Task: estimate the r2SCAN result for the (001) surface plane of Tl2Ge2O7 (space group Imma, #74).
Answer: E_surf 0.99 J/m²

Task: estimate the PBEsol result for the (001) surface plane of CoNi (space group Pmma, #51).
Answer: E_surf 2.57 J/m²

Q: What does r2SCAN give for the (311) surface of Zr6In2N (space group Fm-3m)?
A: The E_surf is 1.75 J/m².

Task: estimate the r2SCAN result for the (331) surface plane of MgPdP (space group F-43m, #216).
Answer: E_surf 0.80 J/m²

Task: estimate the r2SCAN result for the (104) surface of ZnGa2GeP4 (space group I-42m).
Answer: E_surf 0.94 J/m²

Task: estimate the r2SCAN result for the (11-22) surface plane of Hf6NiAlSb (space group P-62c, #190) (no spin).
Answer: E_surf 1.91 J/m²

Task: estimate the r2SCAN result for the (01-12) surface plane of Cs3ScNb2O8 (space group P-3m1, #164).
Answer: E_surf 0.34 J/m²

Q: What does r2SCAN give for the (21-30) surface plane of BaNb4O11 (space group P6322, #182)?
A: The E_surf is 0.87 J/m².

Q: What does r2SCAN give for the (11-22) surface of Ta3CoB5 (space group P-62c) (no spin)?
A: The E_surf is 2.75 J/m².

Task: estimate the PBEsol result for the (301) surface plane of Ti3P (space group Pnma, #62).
Answer: E_surf 2.28 J/m²

Task: estimate the PBEsol result for the (0001) surface plane of Hf2TiHg3B4 (space group P-3m1, #164).
Answer: E_surf 0.80 J/m²

Task: estimate the r2SCAN result for the (111) surface plane of LiZnBe5BO8 (space group P-42m, #111) (remark: may be polar).
Answer: E_surf 2.06 J/m²

Q: What does r2SCAN give for the (100) surface plane of zinc-blende GaAs?
A: The E_surf is 0.97 J/m².
In the lab, GaAs (F-43m) shows a surface energy of 0.76 J/m² (single crystal, (110) face, double cantilever beam).

Task: estimate the r2SCAN result for the (11-2) surface plane of NbV2W7 (space group P2/m, #10).
Answer: E_surf 3.27 J/m²

Task: estimate the PBEsol result for the (151) surface plane of Cr5B6 (space group Cmmm, #65) (no spin).
Answer: E_surf 3.12 J/m²

Q: What does r2SCAN give for the (103) surface plane of MgPd2 (space group I4/mmm, #139)?
A: The E_surf is 1.31 J/m².